Simulation summary

| compound | space group | case | theory | remark | result | expt. |
|---|---|---|---|---|---|---|
| InGaAsSb | P3m1 | +4.5% shear strain between [0001] and [1-100] | PBEsol | - | mean NN distance 2.549 Å; shortest Sb nearest-neighbour distance 2.634 Å; longest center-to-vertex distance in the Sb coordination polyhedron 2.827 Å | - |
| ZrAl2Ba3O8 | Cm | in the Ba3Al2TiO8 lattice | PBEsol | - | mean NN distance 2.045 Å; mean distance between the zirconium site and the 5 closest atoms 2.260 Å | - |
| ZnMgO2 | P-3m1 | +2.4% axial strain along [11-20] at fixed cross-section | r²SCAN | - | mean NN distance 2.115 Å; shortest Mg nearest-neighbour distance 2.102 Å; longest center-to-vertex distance in the Mg coordination polyhedron 2.140 Å | - |
| Nb3TaO8 | Cmmm | [001] axis strained uniaxially by -1% | PBEsol | doubtful: the cell may not be fully relaxed | mean NN distance 2.011 Å; shortest Nb nearest-neighbour distance 2.005 Å; longest center-to-vertex distance in the Nb coordination polyhedron 2.074 Å | - |
| Ga2PSb | R3m | (0001)-plane biaxial strain: +1%, cell clamped out of plane | PBE | - | mean NN distance 2.478 Å; shortest P nearest-neighbour distance 2.387 Å; longest center-to-vertex distance in the P coordination polyhedron 2.519 Å | - |
| Hf3Si3N8 | R3 | in the Ge3Si3N8 lattice | PBE | - | mean NN distance 1.843 Å; mean distance between the hafnium site and the 4 closest atoms 2.070 Å | - |
| NbTaZr2S4Se4 | - | atomically thin sheet, biaxially strained in plane by +1.5% | r²SCAN | - | mean NN distance 2.545 Å; thickness d from the bottommost to the topmost atom 3.067 Å; shortest Se nearest-neighbour distance 2.608 Å; longest center-to-vertex distance in the Se coordination polyhedron 2.714 Å | - |
| VWO4 | Cmmm | in the TiVO4 lattice | PBE | - | mean NN distance 1.914 Å; mean distance between the tungsten site and the 6 closest atoms 1.972 Å | - |
| Cu6PtRh | P-6m2 | (10-10)-plane biaxial strain: +2%, cell clamped out of plane | PBE | - | mean NN distance 2.639 Å; shortest Cu nearest-neighbour distance 2.621 Å; longest center-to-vertex distance in the Cu coordination polyhedron 2.758 Å | - |
| Ti2LuScO6 | P-3m1 | (10-10)-plane biaxial strain: +2.4%, cell clamped out of plane | PBE | - | mean NN distance 2.060 Å; shortest O nearest-neighbour distance 1.967 Å; longest center-to-vertex distance in the O coordination polyhedron 2.257 Å | - |
| NbWS2Se2 | - | atomically thin sheet | PBE | - | mean NN distance 2.484 Å; thickness d from the bottommost to the topmost atom 3.385 Å; a 3.333 Å; lattice parameter b 5.785 Å; mean distance between the niobium site and the 6 closest atoms 2.548 Å | - |
| Ta2O5 | Cm | +0.75% [001]/[010] shear strain | LDA | - | mean NN distance 1.932 Å; shortest Ta nearest-neighbour distance 1.856 Å; longest center-to-vertex distance in the Ta coordination polyhedron 2.255 Å | - |
| Na2Si2Se5 | Cmcm | (100)-plane biaxial strain: -2.25%, cell clamped out of plane | PBEsol | - | mean NN distance 2.404 Å; shortest Na nearest-neighbour distance 2.917 Å; longest center-to-vertex distance in the Na coordination polyhedron 3.090 Å | - |
| NbInC2 | P6_3mc | in the InVC2 lattice | PBEsol | - | mean NN distance 1.997 Å; mean distance between the niobium site and the 4 closest atoms 2.012 Å | - |
| Al8Cu4Y | I4/mmm | (001)-plane biaxial strain: +3%, cell clamped out of plane | PBEsol | - | mean NN distance 2.663 Å; shortest Y nearest-neighbour distance 3.130 Å; longest center-to-vertex distance in the Y coordination polyhedron 3.425 Å | - |
| Al3PAs2 | P3m1 | +2.4% biaxial strain in the (0001) plane, other dimensions held | PBEsol | - | mean NN distance 2.445 Å; shortest As nearest-neighbour distance 2.479 Å; longest center-to-vertex distance in the As coordination polyhedron 2.486 Å | - |
| CsTlF3 | Fm-3m | +1.6% biaxial strain in the (110) plane, other dimensions held | PBE | - | mean NN distance 2.508 Å; shortest F nearest-neighbour distance 2.210 Å; longest center-to-vertex distance in the F coordination polyhedron 2.216 Å | - |
| TiIrSi | Pnma | +3.6% uniaxial strain along [010], other dimensions held | PBEsol | - | mean NN distance 2.493 Å; shortest Si nearest-neighbour distance 2.397 Å; longest center-to-vertex distance in the Si coordination polyhedron 2.755 Å | - |
| WTaTe4 | - | sheet, +1.5% biaxial strain in its plane | PBE | - | mean NN distance 2.789 Å; thickness d from the bottommost to the topmost atom 4.260 Å; shortest Ta nearest-neighbour distance 2.776 Å; longest center-to-vertex distance in the Ta coordination polyhedron 2.979 Å | - |
| NbWS4 | - | sheet, +2% biaxial strain in its plane | PBEsol | - | mean NN distance 2.422 Å; thickness d from the bottommost to the topmost atom 3.084 Å; shortest Nb nearest-neighbour distance 2.452 Å; longest center-to-vertex distance in the Nb coordination polyhedron 2.481 Å | - |
| ZnCdLi2F6 | R3 | (11-20)-plane biaxial strain: -1.5%, cell clamped out of plane | PBEsol | - | mean NN distance 1.955 Å; shortest Li nearest-neighbour distance 1.904 Å; longest center-to-vertex distance in the Li coordination polyhedron 2.145 Å | - |
| Al6ZnAgHf4 | C2/m | +4.5% [010]/[100] shear strain | PBEsol | - | mean NN distance 2.723 Å; shortest Hf nearest-neighbour distance 3.004 Å; longest center-to-vertex distance in the Hf coordination polyhedron 3.294 Å | - |
| NbTi2YO8 | I-4 | in the YSi2NbO8 lattice | PBEsol | - | mean NN distance 1.861 Å; mean distance between the titanium site and the 4 closest atoms 1.821 Å | - |
| GaSc4N5 | C2/m | in the Sc4InN5 lattice | PBEsol | - | mean NN distance 2.241 Å; mean distance between the gallium site and the 6 closest atoms 2.239 Å | - |
| WCdBa2O6 | Fm-3m | in the Ba2CoWO6 lattice | PBEsol | - | mean NN distance 2.100 Å; mean distance between the cadmium site and the 6 closest atoms 2.133 Å | - |
| Sn2Pb2S3Se | R3m | +5.4% [0001]/[1-100] shear strain | PBE | - | mean NN distance 2.847 Å; shortest Se nearest-neighbour distance 2.881 Å; longest center-to-vertex distance in the Se coordination polyhedron 3.358 Å | - |
| Mn3Te4 | R-3m | in the Pt3Te4 lattice | rev-vdW-DF2 | - | mean NN distance 2.626 Å; mean distance between the manganese site and the 6 closest atoms 2.608 Å | - |
| SrAg4AsSb | R3m | -2.4% uniaxial strain along [0001], other dimensions held | PBEsol | - | mean NN distance 2.771 Å; shortest As nearest-neighbour distance 2.643 Å; longest center-to-vertex distance in the As coordination polyhedron 2.707 Å | - |
| Cd2MnS3 | I-4m2 | in the MnHg2S3 lattice | PBEsol | - | mean NN distance 2.447 Å; mean distance between the cadmium site and the 4 closest atoms 2.527 Å | - |
| CrTi2N3 | Immm | +3% [100]/[010] shear strain | PBE | - | mean NN distance 2.080 Å; shortest N nearest-neighbour distance 2.070 Å; longest center-to-vertex distance in the N coordination polyhedron 2.153 Å | - |
| cubic TiPbO3 | - | - | PBEsol | - | mean NN distance 2.121 Å; a 3.917 Å; mean distance between the titanium site and the 6 closest atoms 1.959 Å | a = 3.96 Å (cubic perovskite) |
| sidorenkite (MnNa3CPO7) | - | +2% axial strain along [001] at fixed cross-section | PBEsol | - | mean NN distance 1.701 Å; shortest P nearest-neighbour distance 1.550 Å; longest center-to-vertex distance in the P coordination polyhedron 1.563 Å | - |